DFT (PBEsol) predicts that a neutral N interstitial (N_i) in Ca2ScPd4Ge3 (P-4m2) (30-atom cell, from the pure elements) (remark: doubtful: a reported test of magnetic order or of stability may not show what is said of it) has an E_form of -0.1 eV.
r2SCAN meta-GGA predicts that a neutral Si-on-Nb antisite in NbNiSi2 (P4/nmm) (32-atom cell, from the pure elements) (remark: doubtful) has an E_form of 4.8 eV.
DFT (PBEsol) predicts that a neutral vacant As site (Va_As) (site 3 of 3) in Ga7P2As3Sb2 (P1) (28-atom cell, from the pure elements) has an E_form of 2.8 eV.
SevenNet-0 (machine-learned potential) predicts that a neutral Sc vacancy in ScInN2 (P-4m2) (32-atom cell, from the pure elements) has an E_form of 9.5 eV.
r2SCAN+rVV10 predicts that a neutral Cu-on-Mn antisite (Cu_Mn) in MnCu2Ga (P4/mmm) (32-atom cell, from the pure elements) has an E_form of 0.3 eV.
rev-vdW-DF2 predicts that a neutral vacant Se site (Va_Se) in TaSnS2Se2 (P-3m1) (24-atom cell, from the pure elements) has an E_form of 2.7 eV.
r2SCAN meta-GGA predicts that a neutral vacant O site (Va_O) (next to 1 Ir and 2 Sc) in Sc2IrCrO8 (Cmmm) (24-atom cell, from the pure elements) (remark: doubtful) has an E_form of 3.0 eV.
MACE-MPA-0+D3(BJ) (machine-learned potential) predicts that a neutral Si-on-Li antisite (Si_Li) in Li2SrSiO4 (I-42m) (32-atom cell, from the pure elements) has an E_form of 5.2 eV.
OFR2 predicts that a neutral vacant Bi site (Va_Bi) in Hf6SiBi2 (P31m) (27-atom cell, from the pure elements) (remark: doubtful: it includes the strain energy of another functional's geometry) has an E_form of 3.2 eV.
r2SCAN meta-GGA predicts that a neutral vacant Pt site (Va_Pt) (8-fold site) in BaPt4Al6 (P-6m2) (33-atom cell, from the pure elements) has an E_form of 2.9 eV.
r2SCAN meta-GGA gives a neutral Te vacancy (site 8 of 8) in CdZn7Te8 (P3m1) (48-atom cell, from the pure elements) an E_form of 3.4 eV.
HSE06 hybrid DFT predicts that a neutral vacant As site (Va_As) (site 5 of 5) in ordered In0.25Al0.75As (P-4m2) (32-atom cell, from the pure elements) (remark: doubtful: it includes the strain energy of another functional's geometry) has an E_form of 4.2 eV.
DFT (PBEsol) gives a neutral He interstitial (He_i) in cubic AlF3 (64-atom cell, Al-rich) an E_form of 0.2 eV.
HSE06 hybrid DFT predicts that a neutral I-on-Na antisite (I_Na) in NaICl2 (R-3m) (28-atom cell, from the pure elements) (remark: doubtful: it includes the strain energy of another functional's geometry) has an E_form of 5.2 eV.
optB88-vdW gives a neutral Te interstitial (Te_i) in ordered ZnSe0.6Te0.4 (R3m) (40-atom cell, from the pure elements) (remark: doubtful: it includes the strain energy of another functional's geometry) an E_form of 3.1 eV.
HSE06 hybrid DFT predicts that a neutral N vacancy in TiTaAlN (P-6m2) (32-atom cell, from the pure elements) (remark: doubtful: it includes the strain energy of another functional's geometry) has an E_form of 2.9 eV.
rev-vdW-DF2 predicts that a neutral vacant Pt site (Va_Pt) (site 2 of 3) in Pt5PdGe2Si (Cm) (27-atom cell, from the pure elements) (remark: doubtful: it includes the strain energy of another functional's geometry) has an E_form of 0.5 eV.
optB88-vdW predicts that a neutral H interstitial in ZrNbTe4 (P-3m1) (24-atom cell, from the pure elements) (remark: doubtful: it includes the strain energy of another functional's geometry) has an E_form of 0.4 eV.
SevenNet-0 (machine-learned potential) predicts that a neutral Br vacancy (5-fold site) in Rb2ZrBr6 (I4/m) (36-atom cell, from the pure elements) has an E_form of 1.8 eV.
r2SCAN meta-GGA predicts that a neutral Ti-on-vanadium antisite (Ti_V) (next to 4 Ir and 4 V) in TiV2Ir (F-43m) (32-atom cell, from the pure elements) has an E_form of -0.1 eV.
PET-MAD-S 1.6 (machine-learned potential) predicts that a neutral vacant Hf site (Va_Hf) in HfTaW2Si2 (Fmm2) (36-atom cell, from the pure elements) has an E_form of 2.2 eV.
r2SCAN meta-GGA gives a neutral vacant Mg site (Va_Mg) (site 2 of 3) in Ba2Mg4In3Ga (P-4m2) (30-atom cell, from the pure elements) an E_form of 1.4 eV.
SOGGA gives a neutral Zr interstitial (Zr_i) in Zr3GaC2 (P6_3/mmc) (36-atom cell, from the pure elements) (remark: doubtful: it includes the strain energy of another functional's geometry) an E_form of 0.1 eV.
HSE06 hybrid DFT gives a neutral vacant Si site (Va_Si) (site 1 of 8) in GeSi4C2 (Cm) (42-atom cell, from the pure elements) (remark: doubtful: it includes the strain energy of another functional's geometry) an E_form of -0.3 eV.
r2SCAN-L predicts that a neutral vacant Po site (Va_Po) in NiAs-type NiPo (32-atom cell, Ni-rich) (remark: doubtful: it includes the strain energy of another functional's geometry) has an E_form of 1.5 eV.
PET-OMAD-S (machine-learned potential) predicts that a neutral vacant Y site (Va_Y) in YSc2N (R-3m) (36-atom cell, from the pure elements) has an E_form of 1.0 eV.
DFT-LDA predicts that a neutral Ti vacancy in CrTiHfN3 (P3m1) (24-atom cell, from the pure elements) (remark: not the ground state; doubtful: it includes the strain energy of another functional's geometry) has an E_form of 4.0 eV.
r2SCAN+D3(BJ) predicts that a neutral vacant Sn site (Va_Sn) in Zr4SnPN2 (P-6m2) (32-atom cell, from the pure elements) has an E_form of 2.4 eV.
PET-OMat-S (machine-learned potential) gives a neutral vacant N site (Va_N) (site 2 of 4) in CaP2N4 (Cc) (28-atom cell, from the pure elements) an E_form of 3.0 eV.
HSE06 hybrid DFT gives a neutral Se-on-Au antisite (Se_Au) in K3AuSe2 (R-3c) (24-atom cell, from the pure elements) (remark: doubtful: it includes the strain energy of another functional's geometry) an E_form of 1.4 eV.
PET-OMat-S (machine-learned potential) gives a neutral vacant Zr site (Va_Zr) (3-fold site) in Zr4InN2 (Cmcm) (28-atom cell, from the pure elements) an E_form of 2.0 eV.
PET-OMat-S (machine-learned potential) gives a neutral B interstitial (B_i) in Zr4CuC2 (Cmcm) (28-atom cell, from the pure elements) an E_form of 0.9 eV.